{"compound": "Ti2PdSi2", "space_group": "P4/mbm", "method": "DFT-LDA", "density of electronic states g(E) within roughly 0.4 eV on either side of the Fermi level [states/eV per atom]": 0.583}
{"compound": "Ge6Os7Yb4", "space_group": "Im-3m", "method": "hybrid DFT (HSE06)", "density of electronic states g(E) within roughly 0.4 eV on either side of the Fermi level [states/eV per atom]": 0.583}
{"compound": "AgPt9Ta2", "space_group": "P4/mmm", "method": "hybrid DFT (HSE06)", "density of electronic states g(E) within roughly 0.4 eV on either side of the Fermi level [states/eV per atom]": 0.317}
{"compound": "TiRh2Pd", "space_group": "P4/mmm", "method": "BEEF-vdW", "density of electronic states g(E) within roughly 0.4 eV on either side of the Fermi level [states/eV per atom]": 0.875}
{"compound": "Ni2Cu4Al9", "space_group": "P-3m1", "system": "Co substituting for Ni, 1 in 6", "method": "DFT (PBEsol)", "density of electronic states g(E) within roughly 0.4 eV on either side of the Fermi level [states/eV per atom]": 0.225}
{"compound": "La2PdCu3As4", "space_group": "P-4m2", "system": "Y substituting for La, 1 in 8", "method": "r2SCAN+SOC", "density of electronic states g(E) within roughly 0.4 eV on either side of the Fermi level [states/eV per atom]": 0.285}
{"compound": "BaNb7O9", "space_group": "P4/mmm", "method": "hybrid DFT (HSE06)", "density of electronic states g(E) within roughly 0.4 eV on either side of the Fermi level [states/eV per atom]": 0.167}
{"compound": "S2Se6TaW3", "space_group": "Pm", "system": "neutral W_Se (site 5 of 6), 24-atom cell", "method": "hybrid DFT (HSE06)", "density of electronic states g(E) within roughly 0.4 eV on either side of the Fermi level [states/eV per atom]": 0.321}
{"compound": "Co5Hf", "space_group": "F-43m", "system": "Rh_Co (16-fold site), 1 in 20", "method": "DFT-LDA", "density of electronic states g(E) within roughly 0.4 eV on either side of the Fermi level [states/eV per atom]": 1.360, "electron spin polarization in an energy window around E_F [%]": -65.57, "net spin magnetisation per cell [Bohr magnetons]": 25.9, "max. atomic spin moment m_s [Bohr magnetons]": 1.671}
{"compound": "Mo6NbTi", "space_group": "P4/mmm", "system": "W_Mo (site 2 of 3), 1 in 24", "method": "DFT (r2SCAN)", "density of electronic states g(E) within roughly 0.4 eV on either side of the Fermi level [states/eV per atom]": 0.624}
{"compound": "MgPtRh2", "space_group": "P4/mmm", "method": "vdW-DF2", "density of electronic states g(E) within roughly 0.4 eV on either side of the Fermi level [states/eV per atom]": 0.831}
{"compound": "Hf3N8NbZr3", "space_group": "R-3m", "system": "Pb_Zr, 1 in 6", "method": "DFT (PBEsol)", "density of electronic states g(E) within roughly 0.4 eV on either side of the Fermi level [states/eV per atom]": 0.266}
{"compound": "Al4Ir3La2Pd", "space_group": "P-4m2", "system": "Pt_Pd, 1 in 4", "method": "optB88-vdW", "density of electronic states g(E) within roughly 0.4 eV on either side of the Fermi level [states/eV per atom]": 0.635}
{"compound": "Ca2NPdRh", "space_group": "P4/mmm", "system": "neutral Vac_Pd, 40-atom cell", "method": "DFT (PBEsol)", "remark": "doubtful: the average over energy may be far from the value at the Fermi level itself, and can even change the other way", "density of electronic states g(E) within roughly 0.4 eV on either side of the Fermi level [states/eV per atom]": 0.437}
{"compound": "Chevrel-phase YMo6S8", "space_group": "R-3", "system": "neutral Y-on-Mo antisite, 30-atom cell", "method": "HSE03", "remark": "doubtful: the average over energy may be far from the value at the Fermi level itself, and can even change the other way", "density of electronic states g(E) within roughly 0.4 eV on either side of the Fermi level [states/eV per atom]": 0.156}
{"compound": "MoSeTe3Zr", "space_group": "P3m1", "method": "TM", "density of electronic states g(E) within roughly 0.4 eV on either side of the Fermi level [states/eV per atom]": 0.390}